formula; system; functional; remark; top of the occupied states relative to that of the polar Pca2_1 phase, anion-aligned [eV]; anion-aligned conduction band edge, with the polar Pca21 phase's conduction band edge as zero [eV]
tetragonal (P42/nmc) Hf0.5Zr0.5O2 with Ta on 12.5% of the cation sites and N on 6.25% of the anion sites; stress-free, one quasi-random Hf14Zr14Ta4O60N4 cell; HSE06 on r2SCAN+rVV10 geometries; not checked against measurements; -0.15; 0.19
non-polar orthorhombic (Pbcn) ZrO2 with S on 6.25% of the anion sites; Zr32O60S4 supercell, zero stress; HSE06 on r2SCAN+rVV10 geometries; not checked against measurements; -0.45; 0.27